DFT results

Within PBEsol on r2SCAN geometries, an extra Cu atom in hydrogenated amorphous silicon carbonitride (SiCN:H) with 39% H (charge 0, mean over cells' lowest sites) (remark: not checked against measurements; the glass is a bond-switching model) is found to have an E_sol vs. bulk Cu of 2.02 eV and a solution energy relative to a free Cu atom of -2.05 eV.
Within RPBE on r2SCAN geometries, the copper interstitial in Mo2C (Pbcn, No. 60) (remark: not checked against measurements) is found to have an impurity formation energy of Cu with μ_Cu = E_bulk(Cu) of 3.94 eV.
Within optB86b-vdW on r2SCAN geometries, gold at the tungsten position in WSi2 (I4/mmm, No. 139) (remark: not checked against measurements; may not be converged with the cell's size) is found to have an E_sol(Au), μ_Au = E_bulk(Au), μ_W = E_bulk(W) of 3.66 eV.
Within r²SCAN, the oxygen interstitial in RhAl (Pm-3m, No. 221) (most stable site, O next to 2 Al, O taken from H2O with release of H2) (remark: not checked against measurements) is found to have a solution energy without ZPE correction of 2.80 eV and an E_sol (with ZPE) of 2.57 eV.
Within optB86b-vdW on r2SCAN geometries, cobalt at the zirconium position in ZrN (Fm-3m, No. 225) (remark: not checked against measurements) is found to have an E_sol(Co), μ_Co = E_bulk(Co), μ_Zr = E_bulk(Zr) of 4.26 eV.
Within DD-PBE0 on r2SCAN geometries, Cu interstitial in amorphous SiOCN with an H content of 11% (charge +2, Fermi level at mid-gap, mean over cells' lowest sites) (remark: not checked against measurements; the glass is a bond-switching model) is found to have a solution energy relative to a free Cu atom of 0.93 eV.
One N2 molecule in amorphous Si42C10O64 cell representing H-free SiOC with 9 at.% C (at one cell's lowest site, centred 3.24 Å from the nearest atom of the undisturbed glass, closest contact N to O 3.20 Å) was studied in PBE0-D3(BJ) on r2SCAN+rVV10 geometries (remark: not checked against measurements; the glass is a bond-switching model; for the intact gas, which may also react with the glass), where its E(host + dissolved gas) − E(host) − E(free gas) equals -0.30 eV.
Pd on Al's site in CuAl2 (I4/mcm) was studied in r²SCAN (remark: not checked against measurements), where its E_sol(Pd), μ_Pd = E_bulk(Pd), μ_Al = E_bulk(Al) equals -0.62 eV.